Computed values

| compound | space group | system | functional | remark | static permittivity |
|---|---|---|---|---|---|
| RbK2Cu3As2 | R-3m | - | LDA | doubtful | 12.3 |
| CaMg5Se6 | C2/m | under an applied pressure of 8 GPa | r²SCAN | - | 12.4 |
| Sr2OI2 | Ibam | +2% (100) biaxial strain | GGA-PBEsol | - | 10.9 |
| HgHfF6 | R-3 | - | GGA-PBEsol | - | 7.6 |